DFT results

| Crystal | Case | Functional | Remark | Decadic logarithm of the uptake rate ratio r(Ru(0001))/r(HfO2) at 150 °C | Decadic logarithm of the uptake rate ratio r(Ru(0001))/r(HfO2) at 250 °C | Decadic logarithm of the uptake rate ratio r(Ru(0001))/r(HfO2) at 350 °C |
|---|---|---|---|---|---|---|
| bare Ru(0001) versus amorphous HfO2 with 6.7 OH per nm² | initial uptake of dimethylbis(methylcyclopentadienyl)hafnium with no inhibitor, precursor at 10 Pa | transition-state theory on rev-vdW-DF2//r2SCAN+rVV10 (no better than guessing on published processes) | this method missed its lab check on sticking probabilities; first steps on ideal surfaces, not a film's selectivity; one patch of a glass that a learned potential made; this approach missed its lab check on selectivity; uptake on HfO2 is rough; uptake on Ru(0001) may be too high | 4.2 | 4.8 | 5.1 |